DFT results

Calculations on CoNi3Sn2 [P-3m1] (-3.6% biaxial strain in the (0001) plane, other dimensions held) with HSE06 yield a near-Fermi-level density of states (DOS, window half-width ≈ 0.2 eV) of 0.412 states/eV per atom, an energy difference ΔE with respect to the unstrained lattice of 54.48 meV atom⁻¹ and an average in-plane stress (tensile positive) of -19.80 GPa.
Calculations on TaRe2S4Se2 [P3m1] with RPA@r2SCAN yield a heat of formation of -0.53 eV atom⁻¹.
With PET-MAD-S 1.6 (machine-learned potential), we obtain for Ta5Ga3 [No. 140] (biaxially strained by +0.8% in the (110) plane) an energy difference ΔE with respect to the unstrained lattice of 2.066 meV atom⁻¹ and an average in-plane stress (tensile positive) of 2.471 GPa.
With MS2, we obtain for PbHfN2 [P4/nmm] (on the lattice of BaHfN2) a conduction-band effective mass of 0.26 m₀.
Calculations on InGaPAs [No. 25] (biaxially strained by +0.8% in the (001) plane) with HSE06 yield a calculated minimum direct band gap of 1.094 eV, an energy difference ΔE with respect to the unstrained lattice of 0.998 meV atom⁻¹ and an average in-plane stress (tensile positive) of 0.900 GPa.
With BEEF-vdW, we obtain for BaMg2LaMn [No. 123] a near-Fermi-level density of states (DOS, window half-width ≈ 0.2 eV) of 1.032 states/eV per atom, a spin polarisation in the vicinity of the Fermi level of -32.93 % and a largest local spin magnetic moment μ_spin of 2.492 μB.
With LDA, we obtain for SnHg3S4 [No. 215] (biaxially strained by +1% in the (001) plane) a calculated minimum direct band gap of 0.964 eV.
Calculations on TaAgGa2 [P4/mmm] with PET-OMat-S (machine-learned potential) yield an atomic volume of 16.5 Å3/atom.
Calculations on Ba5V5O14 [P-3m1] with r²SCAN yield a magnetic moment per atom of 0.29 Bohr magnetons per atom.
With HSE06, we obtain for Rb2MnBr4 [Fmmm] (+2% uniaxial strain along [001]) a largest local spin magnetic moment μ_spin of 4.508 μB.
Calculations on NbNi2Fe [P4/mmm] with rVV10 yield a m_L (most magnetic element) of 0.057 μB.
Calculations on KSbF6 [No. 148] with HISS yield a calculated electronic band gap of 9.12 eV.
Calculations on ZrPt5Co2 [No. 139] (spins antiparallel between neighbouring (001) planes) with HSE12s yield a near-Fermi-level density of states (DOS, window half-width ≈ 0.4 eV) of 0.263 states/eV per atom and a largest local spin magnetic moment μ_spin of 2.583 μB.
Calculations on WAlSe4 [No. 12] with PET-MAD-S 1.6 (machine-learned potential) yield an atomic volume of 21.7 Å3/atom.
Calculations on ZrAuIn [No. 131] with optB86b-vdW (remark: doubtful: it includes the strain energy of another functional's geometry) yield an energy per atom referenced to the F-43m atomic arrangement of 307.1 meV atom⁻¹.
Calculations on CrSeO6 [No. 123] with CHGNet 0.3.0 (machine-learned potential) yield an atomic volume of 12.3 Å3/atom.
Calculations on Pb4SnSe2Te3 [No. 44] (+4.5% biaxial (010) strain at constant perpendicular cell length) with HSE06 yield a calculated electronic band gap of 1.02 eV.
Calculations on infinite-layer LaNiO2 (+2.4% uniaxial deformation along [001]) with PBEsol yield a magnetic moment per atom of 0.04 Bohr magnetons per atom.
Calculations on chalcopyrite CuGaTe2 (+1% uniaxial deformation along [110]) with B1WC yield a calculated minimum direct band gap of 1.208 eV. In experiments on unstrained CuGaTe2 (chalcopyrite, I-42d), the band gap is 1.24 eV (direct).
Calculations on MgZn3Se2Te2 [Pmm2] with TASK yield a conduction-band effective mass of 0.19 m₀.
With r²SCAN, we obtain for BeAg2SiTe3S [No. 1] a calculated electronic band gap of 1.51 eV.
Calculations on Hf3Pt2FeAl3 [P-62m] with r2SCAN+SOC (remark: doubtful) yield a near-Fermi-level density of states (DOS, window half-width ≈ 0.2 eV) of 0.425 states/eV per atom.
Calculations on Sr2Ag2CoO2Se2 [No. 139] with MACE-MPA-0 (machine-learned potential) yield a second-order elastic constant C44 of 25.80 GPa, a ν (Hill average) of 0.273, an aggregate compressional wave velocity V_P of 3.729 km s⁻¹, a polycrystalline transverse sound velocity of 2.084 km s⁻¹ and an elastic Debye temperature θ_D of 259.9 K.
With PBEsol, we obtain for Ti3HfCN3 [No. 123] (+4.5% uniaxial deformation along [110]) a calculated electronic band gap of 0.00 eV.